Calculated properties

Formula, Space group, Theory, Volume [Å^3/atom]
VTeS, C2/m, DFT-r2SCAN, 23.8